DFT results

Cu2O(100) with 5.6 bridging OH per nm² (a model of copper's native oxide), acetylacetone (enol) adsorbed, 1.43 nm² cell, gas at 10 Pa by transition-state theory on rev-vdW-DF2//r2SCAN+rVV10 (remark: not checked against measurements) -> log10 of the equilibrium fractional coverage by the intact molecule, ignoring reactions (250 °C) -7.2
a-SiO2 (4.1 OH/nm²), tetrakis(dimethylamido)hafnium adsorbed on a full inhibitor layer of tris(dimethylamino)(methyl)silane (bound by SiMe(NMe2)3 + H* → SiC5H15N2* + C2H7N; 1.4 per nm²), 10 Pa gas pressure, 1.45 nm² cell by transition-state theory on ωB97M-V//r2SCAN+rVV10 (remark: not checked against measurements; one patch of a glass that a learned potential made; the slab has a lower form; with estimated vibrations) -> log10 of the equilibrium fractional coverage by the intact molecule, ignoring reactions (250 °C) -6.0
dimerized Si(100)-(2×1) surface saturated with one H atom per dimer atom, SiH4 adsorbed, 10 Pa gas pressure, 1.18 nm² cell by transition-state theory on ωB97M-V//r2SCAN+rVV10 (remark: not checked against measurements) -> log10 of the equilibrium fractional coverage by the intact molecule, ignoring reactions (250 °C) -7.8
a-Ta2O5 (4.7 OH/nm²), MoCl5 adsorbed on a full inhibitor layer of acetylacetone (enol) (bound by Hacac + OH* → C5H7O2* + H2O; 3.1 per nm²), less one molecule per cell,, 10 Pa gas pressure, 1.27 nm² cell by transition-state theory on HSE06-D3(BJ)//r2SCAN+rVV10 (remark: not checked against measurements; one patch of a glass that a learned potential made; the slab has a lower form; with estimated vibrations) -> log10 of the equilibrium fractional coverage by the intact molecule, ignoring reactions (400 °C) -1.7
clean (0001) surface of ruthenium, HfCl4 adsorbed on a full inhibitor layer of 1,3-dimethylimidazol-2-ylidene (bound by IMe → C5H7N2* + ½ H2; 3.8 per nm²), less one molecule per cell,, 10 Pa gas pressure, 1.57 nm² cell by transition-state theory on rev-vdW-DF2//r2SCAN+rVV10 (remark: not checked against measurements; with estimated vibrations) -> log10 of the equilibrium fractional coverage by the intact molecule, ignoring reactions (250 °C) -4.5
TiN(100) (clean surface), (2,4-dimethylpentadienyl)(ethylcyclopentadienyl)ruthenium adsorbed on a full inhibitor layer of butanethiol (bound by BuSH → C4H9S* + ½ H2; 5.6 per nm²), less one molecule per cell,, 10 Pa gas pressure, 1.78 nm² cell by transition-state theory on r2SCAN+rVV10 (remark: not checked against measurements; its electronic state is in doubt; the reference layer relaxed to a lower form; with estimated vibrations) -> log10 of the equilibrium fractional coverage by the intact molecule, ignoring reactions (250 °C) -10.2
clean (110) surface of tungsten, MoCl5 adsorbed on a full inhibitor layer of diethyl sulfide (bound by Et2S → C2H5S* + C2H5*; 2.7 per nm²), less one molecule per cell,, 10 Pa gas pressure, 1.48 nm² cell by transition-state theory on optB88-vdW//r2SCAN+rVV10 (remark: not checked against measurements; the inhibitors move aside, over an unknown barrier; with estimated vibrations) -> log10 of the equilibrium fractional coverage by the intact molecule, ignoring reactions (400 °C) 0.0
clean (111) surface of copper, tetrakis(dimethylamido)hafnium adsorbed on a full inhibitor layer of methanesulfonic acid (bound by MeSO3H → CH3SO3* + ½ H2; 5.4 per nm²), 10 Pa gas pressure, 1.48 nm² cell by transition-state theory on optB88-vdW//r2SCAN+rVV10 (remark: not checked against measurements; the reference layer relaxed to a lower form; with estimated vibrations) -> log10 of the equilibrium fractional coverage by the intact molecule, ignoring reactions (250 °C) -8.1
hydroxylated monoclinic ZrO2(-111), with 4.5 bridging OH per nm², carrying the product of O-H* + RuCp2 → O-Ru(C5H5)* + CpH, H2 adsorbed, 10 Pa gas pressure, 1.33 nm² cell by transition-state theory on rev-vdW-DF2//r2SCAN+rVV10 (remark: not checked against measurements; the precursor's own reaction is doubtful) -> log10 of the equilibrium fractional coverage by the intact molecule, ignoring reactions (250 °C) -8.8
amorphous Al2O3 with 7.2 OH per nm², phenylphosphonic acid adsorbed, 1.11 nm² cell, gas at 10 Pa by transition-state theory on r2SCAN+rVV10 (remark: not checked against measurements; includes a surface proton's move; one patch of a glass that a learned potential made; the slab has a lower form) -> log10 of the equilibrium fractional coverage by the intact molecule, ignoring reactions (250 °C) 0.0
model native oxide of Mo: a-MoO3, 4.1 OH nm⁻², MoOCl4 adsorbed, 10 Pa gas pressure, 1.46 nm² cell by transition-state theory on ωB97M-V//r2SCAN+rVV10 (remark: not checked against measurements; one patch of a glass that a learned potential made) -> log10 of the equilibrium fractional coverage by the intact molecule, ignoring reactions (250 °C) -5.6
Si0.5Ge0.5(100), with OH on each dimer's Si and H on its Ge, on alternate sides of the row, (dimethylamino)trimethylsilane adsorbed, 10 Pa gas pressure, 1.22 nm² cell by transition-state theory on rev-vdW-DF2//r2SCAN+rVV10 (remark: not checked against measurements; one random arrangement of the alloy) -> log10 of the equilibrium fractional coverage by the intact molecule, ignoring reactions (250 °C) -6.6
clean (110) surface of molybdenum, bis(ethylbenzene)molybdenum adsorbed on a full inhibitor layer of 3-hexyne (bound by hexyne → C6H9* + ½ H2; 3.3 per nm²), less one molecule per cell,, 10 Pa gas pressure, 1.54 nm² cell by transition-state theory on optB88-vdW//r2SCAN+rVV10 (remark: not checked against measurements; a structure isn't fully relaxed; with estimated vibrations) -> log10 of the equilibrium fractional coverage by the intact molecule, ignoring reactions (250 °C) -5.3
β-Si3N4(0001) slab carrying 6.0 OH and 6.0 NH surface groups per nm², tris(acetylacetonato)ruthenium adsorbed, 10 Pa gas pressure, 1.50 nm² cell by transition-state theory on rev-vdW-DF2//r2SCAN+rVV10 (remark: not checked against measurements; a lower, reacted state exists; the slab has a lower form) -> log10 of the equilibrium fractional coverage by the intact molecule, ignoring reactions (250 °C) -9.1
bare TiSi2(001) in the C54 phase, dicarbonyl(methylcyclopentadienyl)(nitrosyl)molybdenum adsorbed, 10 Pa gas pressure, 1.57 nm² cell by transition-state theory on optB88-vdW//r2SCAN+rVV10 (remark: not checked against measurements; the adsorbed molecule has a nearly broken bond; the slab has a lower form) -> log10 of the equilibrium fractional coverage by the intact molecule, ignoring reactions (250 °C) 0.0
amorphous TiO2 with 4.1 OH per nm², TiCl4 adsorbed on a full inhibitor layer of acetic acid (bound by AcOH + OH* → C2H3O2* + H2O; 4.1 per nm²), less one molecule per cell,, 1.46 nm² cell, gas at 10 Pa by transition-state theory on ωB97M-V//r2SCAN+rVV10 (remark: not checked against measurements; one patch of a glass that a learned potential made; with estimated vibrations) -> log10 of the equilibrium fractional coverage by the intact molecule, ignoring reactions (250 °C) -5.4
a-HfO2 (6.7 OH/nm²), MoCl5 adsorbed on a full inhibitor layer of 3-hexyne (bound by hexyne + H* → C6H11*; 2.5 per nm²), less one molecule per cell,, 10 Pa gas pressure, 1.19 nm² cell by transition-state theory on r2SCAN+rVV10 (remark: not checked against measurements; one patch of a glass that a learned potential made; with estimated vibrations) -> log10 of the equilibrium fractional coverage by the intact molecule, ignoring reactions (400 °C) -1.9
bare Pt(111), MoCl5 adsorbed on a full inhibitor layer of acetic acid (bound by AcOH → C2H3O2* + ½ H2; 7.2 per nm²), 1.67 nm² cell, gas at 10 Pa by transition-state theory on optB88-vdW//r2SCAN+rVV10 (remark: not checked against measurements; each molecule is taken to wait as the bound ion; the adsorbed precursor is ionized, so this holds only at about one per cell; with estimated vibrations) -> log10 of the equilibrium fractional coverage by the intact molecule, ignoring reactions (400 °C) -3.7
OH-covered wurtzite CoO(0001) (5.7 bridging OH/nm²) as a model for the native oxide on Co, HfCl4 adsorbed on a full inhibitor layer of butanethiol (bound by BuSH + OH* → C4H9S* + H2O; 5.7 per nm²), 10 Pa gas pressure, 1.40 nm² cell by transition-state theory on HSE06-D3(BJ)//r2SCAN+rVV10 (remark: not checked against measurements; with estimated vibrations) -> log10 of the equilibrium fractional coverage by the intact molecule, ignoring reactions (250 °C) -9.9
a-Si2N2O with NH2, OH and NH surface densities of 1.7, 3.4 and 3.4 nm⁻², MoF6 adsorbed, 10 Pa gas pressure, 1.18 nm² cell by transition-state theory on ωB97M-V//r2SCAN+rVV10 (remark: not checked against measurements; includes a surface proton's move; one patch of a glass that a learned potential made; the slab has a lower form) -> log10 of the equilibrium fractional coverage by the intact molecule, ignoring reactions (250 °C) -4.2
amorphous WO3 surface bearing 4.1 OH groups per square nanometer, a model of the native oxide on W metal, MoCl5 adsorbed on a full inhibitor layer of butanethiol (bound by BuSH + OH* → C4H9S* + H2O; 4.1 per nm²), less one molecule per cell,, 10 Pa gas pressure, 1.46 nm² cell by transition-state theory on rev-vdW-DF2//r2SCAN+rVV10 (remark: not checked against measurements; one patch of a glass that a learned potential made; with estimated vibrations) -> log10 of the equilibrium fractional coverage by the intact molecule, ignoring reactions (400 °C) -4.9
hydroxylated hexagonal La2O3(0001), with 10.0 OH per nm², aniline adsorbed, 1.20 nm² cell, gas at 10 Pa by transition-state theory on r2SCAN+rVV10 (remark: not checked against measurements; includes a rearrangement of the surface; the slab has a lower form; the surface has many forms, and lower ones may exist) -> log10 of the equilibrium fractional coverage by the intact molecule, ignoring reactions (250 °C) -3.5
bare Co(0001), MoCl5 adsorbed on a full inhibitor layer of bis(dimethylamino)dimethylsilane (bound by SiMe2(NMe2)2 → SiC6H17N2* + ½ H2; 0.7 per nm²), 1.47 nm² cell, gas at 10 Pa by transition-state theory on rev-vdW-DF2//r2SCAN+rVV10 (remark: not checked against measurements; its electronic state is in doubt; the inhibitors move aside, over an unknown barrier; with estimated vibrations) -> log10 of the equilibrium fractional coverage by the intact molecule, ignoring reactions (400 °C) 0.0